Relaxed structures from a DFT study of interstitial Ni at the threading edge (a-type) dislocation in GaN (P63mc)

They can include metastable forms and reference structures, such as a clean host or a free molecule. Learned potentials proposed many of the starting structures, and made any amorphous part.

The defect in the dipole's cell (Ga340N340Ni, charge -2, net moment 2 μB), relaxed in r2SCAN:
681
Lattice="27.1075 0 -0.0001 1.6682 27.6389 -0.0003 0 0 10.3674" pbc="T T T"
Ga 19.434 0.144 -0.001
Ga 16.055 0.314 0.005
Ga 26.209 0.353 -0.001
Ga 2.515 0.547 0.001
Ga 12.655 0.534 0.005
Ga 5.911 0.704 0.003
Ga 9.269 0.703 0.004
Ga 17.818 2.929 0.001
Ga 21.123 2.874 -0.001
Ga 0.712 3.091 0
Ga 14.466 3.09 0.002
Ga 4.134 3.292 0.001
Ga 11.057 3.307 0.002
Ga 7.599 3.469 0.004
Ga 18.041 8.441 0.001
Ga 21.158 8.384 0
Ga 24.286 8.409 0
Ga 27.396 8.52 0.001
Ga 14.958 8.575 0.001
Ga 3.327 8.724 0.002
Ga 11.947 8.779 0
Ga 19.643 11.201 -0.001
Ga 16.613 11.332 0
Ga 25.759 11.254 -0.001
Ga 13.621 11.525 -0.001
Ga 12.216 14.502 0
Ga 6.109 14.607 -0.001
Ga 9.178 14.626 0
Ga 13.768 17.238 0
Ga 4.567 17.329 0
Ga 7.644 17.4 0.002
Ga 10.724 17.367 0.002
Ga 6.072 20.146 0.001
Ga 12.314 20.104 0.003
Ga 9.2 20.165 0.003
Ga 20.519 22.272 0.016
Ga 17.262 22.63 0.013
Ga 14.045 22.8 0.001
Ga 7.613 22.911 0
Ga 10.831 22.896 0.002
Ga 22.757 24.978 0.004
Ga 19.306 25.153 0.027
Ga 15.895 25.408 0.004
Ga 5.936 25.595 -0.001
Ga 9.245 25.64 0.002
Ga 12.55 25.575 0.002
N 21.293 19.551 1.843
N 21.159 8.386 1.95
N 24.289 8.411 1.949
N 27.401 8.527 1.948
N 14.949 8.588 1.95
N 3.334 8.742 1.941
N 11.933 8.801 1.94
N 6.161 9.149 1.895
N 9.117 9.188 1.89
N 19.646 11.208 1.941
N 22.705 11.177 1.939
N 16.616 11.345 1.943
N 25.756 11.262 1.94
N 1.655 11.461 1.939
N 13.624 11.544 1.941
N 4.588 11.774 1.927
N 10.692 11.821 1.926
N 7.635 11.918 1.922
N 21.186 13.961 1.926
N 24.213 13.991 1.928
N 18.182 14.1 1.934
N 27.205 14.185 1.933
N 15.2 14.303 1.939
N 3.061 14.458 1.935
N 12.226 14.521 1.937
N 6.1 14.621 1.935
N 9.181 14.64 1.936
N 22.705 16.698 1.912
N 19.723 16.832 1.924
N 25.672 16.886 1.914
N 16.76 17.062 1.931
N 1.526 17.171 1.933
N 4.562 17.342 1.939
N 13.768 17.255 1.94
N 7.642 17.409 1.942
N 10.724 17.378 1.943
N 24.114 19.541 1.867
N 18.382 19.806 1.92
N 27.028 19.878 1.921
N 15.375 19.985 1.938
N 2.971 20.054 1.937
N 12.306 20.112 1.946
N 6.074 20.15 1.945
N 9.197 20.17 1.948
N 20.413 22.456 1.872
N 25.015 22.484 1.906
N 28.272 22.696 1.936
N 4.392 22.835 1.948
N 19.442 0.133 1.97
N 22.792 0.137 1.968
N 16.041 0.309 1.97
N 26.214 0.322 1.962
N 2.517 0.517 1.964
N 12.646 0.513 1.969
N 5.909 0.686 1.971
N 9.263 0.688 1.972
N 17.819 2.915 1.967
N 21.125 2.862 1.964
N 24.442 2.909 1.964
N 0.715 3.062 1.964
N 14.458 3.074 1.968
N 4.134 3.261 1.969
N 11.051 3.28 1.972
N 7.596 3.462 1.984
N 19.518 5.625 1.96
N 22.763 5.614 1.959
N 16.259 5.713 1.963
N 26.035 5.684 1.961
N 2.257 5.842 1.965
N 12.946 5.882 1.967
N 5.679 6.113 1.977
N 9.53 6.158 1.977
N 18.038 8.448 1.951
N 17.24 22.631 1.953
N 14.03 22.797 1.953
N 7.612 22.904 1.953
N 10.823 22.891 1.955
N 22.792 24.953 1.98
N 19.266 25.19 1.985
N 26.299 25.218 1.956
N 2.593 25.426 1.955
N 15.873 25.395 1.963
N 5.937 25.576 1.96
N 9.24 25.627 1.963
N 12.539 25.563 1.963
Ga 19.463 1.982 2.593
Ga 22.783 1.989 2.591
Ga 16.105 2.138 2.597
Ga 26.161 2.154 2.593
Ga 2.462 2.348 2.597
Ga 12.716 2.345 2.599
Ga 5.894 2.538 2.601
Ga 9.297 2.541 2.602
Ga 21.136 4.705 2.593
Ga 17.869 4.757 2.594
Ga 24.41 4.751 2.593
Ga 0.626 4.893 2.594
Ga 14.563 4.906 2.595
Ga 4.021 5.09 2.601
Ga 11.179 5.113 2.601
Ga 7.591 5.32 2.639
Ga 19.579 7.468 2.595
Ga 22.731 7.457 2.594
Ga 25.883 7.523 2.595
Ga 16.445 7.554 2.596
Ga 1.899 7.663 2.597
Ga 13.351 7.703 2.597
Ga 4.931 7.873 2.599
Ga 10.345 7.912 2.597
Ga 21.167 10.227 2.592
Ga 18.093 10.291 2.594
Ga 24.252 10.251 2.593
Ga 15.058 10.434 2.595
Ga 27.317 10.367 2.594
Ga 3.224 10.58 2.592
Ga 12.063 10.64 2.592
Ga 6.145 10.941 2.593
Ga 9.144 10.972 2.591
Ga 19.651 13.046 2.588
Ga 22.703 13.011 2.586
Ga 25.754 13.096 2.588
Ga 16.639 13.192 2.59
Ga 1.654 13.301 2.589
Ga 13.652 13.391 2.591
Ga 4.619 13.587 2.593
Ga 10.678 13.631 2.594
Ga 7.645 13.716 2.594
Ga 21.177 15.79 2.576
Ga 24.221 15.814 2.582
Ga 18.192 15.946 2.585
Ga 27.221 16.018 2.583
Ga 15.218 16.153 2.588
Ga 3.085 16.287 2.589
Ga 12.221 16.35 2.593
Ga 6.117 16.439 2.594
Ga 9.179 16.458 2.595
Ga 22.636 18.522 2.554
Ga 19.815 18.704 2.567
Ga 25.648 18.699 2.57
Ga 16.845 18.912 2.582
Ga 1.489 19.007 2.584
Ga 13.818 19.092 2.591
Ga 4.543 19.17 2.59
Ga 7.641 19.236 2.593
Ga 10.743 19.208 2.594
Ga 18.851 21.61 2.564
Ga 26.739 21.692 2.568
Ga 15.607 21.81 2.585
Ga 2.816 21.879 2.581
Ga 12.411 21.943 2.589
Ga 6.02 21.98 2.588
Ga 9.218 22.001 2.591
Ga 20.922 24.095 2.601
Ga 24.617 24.274 2.581
Ga 17.52 24.433 2.585
Ga 28.053 24.509 2.581
Ga 14.174 24.623 2.589
Ga 4.298 24.663 2.586
Ga 7.6 24.738 2.59
Ga 10.879 24.725 2.591
Ga 22.771 26.832 2.59
Ga 19.368 26.999 2.6
Ga 26.209 27.047 2.586
Ga 15.971 27.217 2.595
Ga 2.52 27.252 2.59
Ga 5.911 27.414 2.592
Ga 12.593 27.4 2.594
Ga 9.255 27.469 2.594
Ga 7.651 8.436 2.721
Ga 23.806 21.211 2.663
N 16.454 7.547 4.542
N 19.582 7.464 4.543
N 22.731 7.455 4.542
N 25.878 7.522 4.54
N 1.883 7.657 4.536
N 13.372 7.689 4.537
N 4.901 7.85 4.527
N 10.383 7.884 4.525
N 7.656 8.147 4.515
N 21.167 10.212 4.535
N 24.258 10.237 4.535
N 18.089 10.272 4.536
N 15.052 10.412 4.537
N 27.325 10.351 4.535
N 3.237 10.559 4.531
N 12.055 10.617 4.532
N 6.163 10.897 4.511
N 9.132 10.931 4.508
N 19.643 13.02 4.526
N 22.709 12.99 4.524
N 25.766 13.079 4.527
N 16.625 13.164 4.531
N 1.676 13.276 4.529
N 13.633 13.362 4.533
N 4.64 13.56 4.525
N 10.663 13.605 4.525
N 7.648 13.693 4.521
N 21.176 15.756 4.506
N 24.226 15.804 4.513
N 18.178 15.912 4.522
N 27.244 15.992 4.52
N 15.197 16.12 4.53
N 3.105 16.263 4.528
N 12.205 16.326 4.533
N 6.125 16.421 4.53
N 9.174 16.44 4.532
N 22.637 18.524 4.486
N 19.784 18.645 4.505
N 25.665 18.679 4.494
N 16.814 18.873 4.522
N 1.503 18.986 4.525
N 13.801 19.071 4.536
N 4.552 19.157 4.534
N 7.641 19.226 4.538
N 10.735 19.195 4.539
N 23.746 21.305 4.488
N 18.725 21.608 4.52
N 26.768 21.699 4.522
N 15.572 21.809 4.543
N 2.832 21.881 4.537
N 12.398 21.943 4.546
N 6.024 21.983 4.543
N 9.215 22.003 4.546
N 24.64 24.321 4.547
N 28.061 24.539 4.546
N 4.302 24.685 4.549
N 19.461 2.007 4.56
N 22.789 2.017 4.557
N 16.108 2.16 4.561
N 26.167 2.191 4.554
N 2.465 2.385 4.559
N 12.713 2.379 4.563
N 5.896 2.563 4.57
N 9.294 2.566 4.571
N 21.138 4.719 4.552
N 17.871 4.772 4.554
N 24.411 4.77 4.551
N 0.624 4.919 4.553
N 14.57 4.923 4.556
N 4.019 5.119 4.563
N 11.183 5.138 4.564
N 7.593 5.331 4.597
N 20.98 24.116 4.583
N 17.512 24.476 4.554
N 14.167 24.646 4.554
N 10.875 24.741 4.553
N 7.6 24.754 4.552
N 22.779 26.866 4.566
N 19.379 27.011 4.569
N 26.22 27.095 4.551
N 2.526 27.291 4.552
N 15.966 27.255 4.56
N 5.915 27.443 4.558
N 12.587 27.428 4.561
N 9.254 27.492 4.56
Ga 24.073 19.561 5.128
Ga 18.412 19.791 5.147
Ga 25.024 22.488 5.134
Ga 19.436 0.138 5.183
Ga 22.785 0.153 5.179
Ga 16.059 0.306 5.188
Ga 26.21 0.355 5.182
Ga 2.516 0.548 5.184
Ga 12.655 0.534 5.188
Ga 5.911 0.705 5.186
Ga 9.27 0.703 5.187
Ga 17.819 2.927 5.184
Ga 21.123 2.872 5.183
Ga 24.439 2.928 5.182
Ga 0.712 3.092 5.183
Ga 14.467 3.088 5.186
Ga 4.134 3.293 5.185
Ga 11.057 3.307 5.186
Ga 7.599 3.469 5.187
Ga 19.519 5.63 5.182
Ga 22.761 5.622 5.182
Ga 16.267 5.719 5.181
Ga 26.028 5.696 5.18
Ga 2.249 5.857 5.178
Ga 12.959 5.888 5.177
Ga 5.682 6.137 5.175
Ga 9.533 6.187 5.173
Ga 18.041 8.442 5.184
Ga 21.158 8.385 5.184
Ga 24.286 8.41 5.183
Ga 27.395 8.521 5.185
Ga 14.959 8.575 5.185
Ga 3.327 8.724 5.185
Ga 11.948 8.779 5.184
Ga 6.196 9.095 5.166
Ga 9.093 9.134 5.163
Ga 19.644 11.204 5.182
Ga 22.704 11.175 5.182
Ga 16.614 11.334 5.183
Ga 25.758 11.257 5.183
Ga 1.663 11.445 5.182
Ga 13.622 11.525 5.183
Ga 4.608 11.748 5.18
Ga 10.678 11.795 5.18
Ga 7.639 11.896 5.179
Ga 21.182 13.967 5.176
Ga 24.208 14 5.176
Ga 18.181 14.098 5.178
Ga 27.214 14.171 5.178
Ga 15.196 14.287 5.18
Ga 3.077 14.439 5.181
Ga 12.217 14.502 5.184
Ga 6.109 14.607 5.183
Ga 9.179 14.626 5.184
Ga 22.672 16.751 5.153
Ga 19.737 16.86 5.157
Ga 25.669 16.88 5.169
Ga 16.768 17.047 5.175
Ga 1.531 17.153 5.176
Ga 13.77 17.238 5.183
Ga 4.568 17.329 5.183
Ga 7.645 17.4 5.185
Ga 10.724 17.366 5.186
Ga 21.276 19.781 5.164
Ga 27.008 19.865 5.163
Ga 2.964 20.045 5.179
Ga 15.395 19.973 5.18
Ga 6.074 20.146 5.184
Ga 12.316 20.104 5.186
Ga 9.201 20.165 5.186
Ga 20.622 22.131 5.175
Ga 17.266 22.632 5.164
Ga 28.274 22.703 5.168
Ga 4.393 22.844 5.179
Ga 14.043 22.8 5.182
Ga 7.616 22.911 5.184
Ga 10.831 22.896 5.185
Ga 22.757 24.953 5.178
Ga 19.317 25.123 5.18
Ga 26.288 25.254 5.177
Ga 15.896 25.409 5.185
Ga 2.588 25.454 5.18
Ga 5.937 25.596 5.183
Ga 9.245 25.641 5.185
Ga 12.551 25.576 5.185
N 24.139 19.515 7.04
N 26.216 0.324 7.145
N 2.518 0.518 7.147
N 21.124 2.861 7.147
N 24.442 2.909 7.147
N 0.716 3.063 7.147
N 19.518 5.624 7.144
N 22.763 5.613 7.143
N 16.26 5.713 7.147
N 26.035 5.684 7.144
N 2.258 5.843 7.149
N 18.038 8.448 7.134
N 21.159 8.386 7.134
N 24.289 8.411 7.133
N 27.401 8.528 7.132
N 14.95 8.589 7.134
N 3.334 8.742 7.125
N 11.934 8.8 7.123
N 6.161 9.148 7.079
N 9.118 9.188 7.074
N 19.647 11.209 7.124
N 22.705 11.178 7.123
N 16.618 11.347 7.127
N 25.755 11.262 7.123
N 1.655 11.46 7.123
N 13.625 11.545 7.125
N 4.588 11.773 7.111
N 10.692 11.821 7.11
N 7.635 11.918 7.106
N 21.186 13.964 7.11
N 24.211 13.993 7.11
N 18.186 14.104 7.117
N 27.206 14.182 7.116
N 15.202 14.304 7.123
N 3.062 14.458 7.119
N 12.227 14.521 7.121
N 6.1 14.621 7.119
N 9.181 14.64 7.119
N 22.699 16.7 7.076
N 19.734 16.839 7.092
N 25.677 16.88 7.101
N 16.764 17.061 7.116
N 1.528 17.17 7.116
N 4.564 17.341 7.123
N 13.77 17.255 7.124
N 7.643 17.409 7.126
N 10.725 17.378 7.126
N 18.383 19.801 7.089
N 27.038 19.88 7.105
N 15.376 19.987 7.121
N 2.976 20.055 7.121
N 12.307 20.113 7.13
N 6.077 20.15 7.128
N 9.198 20.17 7.131
N 25.081 22.505 7.086
N 17.233 22.639 7.121
N 28.29 22.7 7.121
N 4.399 22.837 7.132
N 14.029 22.799 7.136
N 7.615 22.905 7.137
N 10.824 22.892 7.138
N 19.276 25.162 7.149
N 26.304 25.226 7.141
N 2.596 25.429 7.139
N 15.875 25.394 7.147
N 5.938 25.577 7.144
N 9.241 25.627 7.147
N 12.539 25.563 7.147
N 19.442 0.127 7.155
N 22.793 0.137 7.15
N 16.046 0.298 7.154
N 12.647 0.511 7.152
N 5.909 0.687 7.154
N 9.263 0.688 7.156
N 17.819 2.913 7.15
N 14.46 3.07 7.151
N 4.135 3.261 7.153
N 11.052 3.279 7.156
N 7.596 3.462 7.168
N 12.947 5.881 7.151
N 5.679 6.113 7.161
N 9.531 6.158 7.161
N 21.309 19.613 7.16
N 20.475 22.385 7.176
N 22.791 24.951 7.157
Ga 22.682 18.492 7.74
Ga 19.787 18.674 7.746
Ga 19.462 1.979 7.777
Ga 22.783 1.989 7.775
Ga 16.108 2.132 7.78
Ga 26.162 2.155 7.777
Ga 2.462 2.349 7.78
Ga 12.717 2.344 7.783
Ga 5.895 2.538 7.785
Ga 9.298 2.541 7.785
Ga 21.135 4.704 7.777
Ga 17.869 4.756 7.778
Ga 24.41 4.751 7.776
Ga 0.626 4.893 7.778
Ga 14.564 4.904 7.779
Ga 4.021 5.09 7.785
Ga 11.179 5.113 7.784
Ga 7.591 5.32 7.823
Ga 19.579 7.467 7.778
Ga 22.731 7.456 7.778
Ga 25.883 7.523 7.778
Ga 16.445 7.554 7.779
Ga 1.898 7.664 7.781
Ga 13.351 7.703 7.781
Ga 4.931 7.872 7.782
Ga 10.346 7.912 7.781
Ga 21.167 10.227 7.776
Ga 18.094 10.291 7.777
Ga 24.252 10.251 7.776
Ga 15.059 10.435 7.778
Ga 27.317 10.367 7.777
Ga 3.224 10.579 7.776
Ga 12.064 10.64 7.776
Ga 6.145 10.941 7.776
Ga 9.145 10.972 7.775
Ga 19.651 13.046 7.771
Ga 22.703 13.011 7.769
Ga 25.753 13.096 7.771
Ga 16.641 13.194 7.773
Ga 1.655 13.299 7.773
Ga 13.652 13.391 7.774
Ga 4.62 13.586 7.777
Ga 10.679 13.631 7.778
Ga 7.646 13.716 7.778
Ga 21.18 15.789 7.76
Ga 24.219 15.814 7.76
Ga 18.198 15.948 7.765
Ga 27.225 16.013 7.767
Ga 15.219 16.152 7.771
Ga 3.087 16.286 7.773
Ga 12.222 16.35 7.777
Ga 6.118 16.439 7.777
Ga 9.18 16.458 7.778
Ga 25.668 18.694 7.756
Ga 16.841 18.909 7.763
Ga 1.497 19.006 7.766
Ga 13.818 19.092 7.774
Ga 4.547 19.17 7.774
Ga 7.643 19.236 7.777
Ga 10.744 19.208 7.777
Ga 23.864 21.227 7.767
Ga 18.762 21.599 7.752
Ga 26.767 21.694 7.759
Ga 15.597 21.812 7.767
Ga 2.825 21.879 7.766
Ga 12.409 21.943 7.774
Ga 6.023 21.98 7.772
Ga 9.219 22.001 7.775
Ga 20.925 24.152 7.782
Ga 24.627 24.277 7.764
Ga 17.515 24.436 7.773
Ga 28.057 24.512 7.764
Ga 14.172 24.624 7.773
Ga 4.3 24.664 7.77
Ga 7.601 24.739 7.774
Ga 10.879 24.725 7.775
Ga 22.777 26.835 7.771
Ga 19.371 26.986 7.777
Ga 26.212 27.051 7.771
Ga 15.97 27.216 7.779
Ga 2.521 27.253 7.774
Ga 5.912 27.415 7.776
Ga 12.593 27.4 7.778
Ga 9.256 27.47 7.778
Ga 7.651 8.436 7.905
Ni 21.511 21.227 8.28
N 23.689 21.279 9.623
N 19.461 2.01 9.743
N 22.79 2.02 9.74
N 16.106 2.164 9.743
N 26.166 2.19 9.738
N 2.465 2.384 9.743
N 12.713 2.378 9.747
N 21.138 4.72 9.736
N 17.871 4.773 9.737
N 24.412 4.77 9.735
N 0.624 4.918 9.736
N 14.569 4.924 9.739
N 4.019 5.119 9.746
N 11.182 5.138 9.748
N 16.453 7.546 9.725
N 19.582 7.464 9.726
N 22.731 7.455 9.726
N 25.879 7.522 9.724
N 1.884 7.656 9.72
N 13.371 7.689 9.72
N 4.901 7.85 9.711
N 10.383 7.884 9.709
N 7.656 8.147 9.699
N 21.167 10.211 9.719
N 24.258 10.236 9.718
N 18.088 10.271 9.72
N 27.327 10.35 9.718
N 15.051 10.411 9.72
N 3.237 10.559 9.715
N 12.055 10.617 9.715
N 6.163 10.897 9.694
N 9.132 10.931 9.691
N 19.641 13.016 9.709
N 22.709 12.986 9.708
N 25.77 13.074 9.71
N 16.622 13.161 9.714
N 1.677 13.276 9.713
N 13.632 13.362 9.716
N 4.64 13.56 9.708
N 10.662 13.605 9.709
N 7.648 13.693 9.705
N 21.174 15.749 9.691
N 24.233 15.788 9.693
N 18.172 15.903 9.702
N 27.244 15.992 9.704
N 15.194 16.118 9.714
N 3.104 16.264 9.712
N 12.204 16.326 9.716
N 6.125 16.422 9.714
N 9.173 16.441 9.715
N 22.683 18.461 9.653
N 19.734 18.605 9.668
N 25.66 18.683 9.683
N 16.807 18.871 9.704
N 1.5 18.987 9.708
N 13.799 19.071 9.719
N 4.55 19.158 9.718
N 7.64 19.227 9.721
N 10.734 19.195 9.722
N 18.713 21.584 9.705
N 26.732 21.697 9.714
N 15.577 21.809 9.725
N 2.819 21.881 9.723
N 12.399 21.943 9.73
N 6.02 21.983 9.728
N 9.214 22.003 9.73
N 20.977 24.199 9.747
N 24.626 24.315 9.731
N 17.516 24.471 9.74
N 28.056 24.536 9.729
N 14.167 24.646 9.738
N 4.3 24.684 9.733
N 10.875 24.741 9.737
N 7.599 24.754 9.736
N 22.783 26.88 9.748
N 19.373 27.022 9.746
N 26.217 27.091 9.737
N 2.524 27.289 9.737
N 15.966 27.255 9.743
N 5.914 27.442 9.741
N 12.587 27.427 9.744
N 9.254 27.492 9.744
N 5.896 2.563 9.754
N 9.294 2.565 9.755
N 7.593 5.331 9.78
Ga 9.093 9.134 10.347
Ga 21.262 19.587 10.345
Ga 24.063 19.554 10.321
Ga 24.967 22.476 10.321
Ga 22.787 0.158 10.365
Ga 24.44 2.93 10.366
Ga 19.519 5.63 10.366
Ga 22.761 5.622 10.366
Ga 16.266 5.719 10.365
Ga 26.029 5.696 10.364
Ga 2.249 5.856 10.362
Ga 12.958 5.888 10.361
Ga 5.682 6.137 10.358
Ga 9.532 6.187 10.357
Ga 6.196 9.094 10.35
Ga 22.704 11.172 10.366
Ga 1.663 11.445 10.366
Ga 4.608 11.748 10.363
Ga 10.678 11.795 10.364
Ga 7.639 11.896 10.362
Ga 21.181 13.958 10.361
Ga 24.213 13.989 10.362
Ga 18.177 14.09 10.363
Ga 27.215 14.171 10.362
Ga 15.194 14.285 10.364
Ga 3.077 14.439 10.365
Ga 22.683 16.712 10.362
Ga 19.726 16.831 10.365
Ga 25.666 16.878 10.351
Ga 16.764 17.043 10.359
Ga 1.531 17.154 10.36
Ga 18.398 19.773 10.359
Ga 27.004 19.864 10.35
Ga 2.961 20.045 10.364
Ga 15.39 19.973 10.366
Ga 28.254 22.7 10.353
Ga 4.386 22.843 10.364
Ga 26.282 25.247 10.36
Ga 2.584 25.452 10.363
